{"formula": "Si(001) with an overlayer of SiO₂ (model 3)", "case": "Si atom (bonded to 2 O at 1.62 to 1.65 Å and 2 Si at 2.31 to 2.32 Å; bonded to the added O; 2.5 Å into the Si from the interface) at a regular Si-Si bond with added O (charge 0; 1.5 Å into the Si from the interface) in a stack", "xc": "PBEsol ΔSCF on HSE06 geometries", "remark": "atoms' shifts narrowly missed their lab check; one small model of the interface; the frozen core made Si's shifts 12% too large in test molecules", "Si 2p BE shift (zero at the mean line inside defect-free Si) [eV]": 1.32, "Si 2p initial-state shift with respect to the average binding energy in the interior of the silicon without the defect [eV]": 0.65, "contribution of final-state effects to ΔE_B(Si 2p), measured from the mean E_B inside the Si without the defect [eV]": 0.67}
{"formula": "(11-20) 4H-SiC with a nitrided SiO₂ dielectric", "case": "Si atom (bonded to 1 H at 1.48 Å, 1 N at 1.77 Å and 2 C at 1.91 to 1.92 Å; 3.4 Å from the defect's centre; 0.7 Å into the 4H-SiC from the interface) at interstitial H (charge +1; at the interface) in a stack", "xc": "HSE06 ΔSCF", "remark": "atoms' shifts narrowly missed their lab check; one small model of the interface; the frozen core made Si's shifts 12% too large in test molecules", "XPS binding-energy shift of Si 2p from the same atom's defect-free value [eV]": 0.53}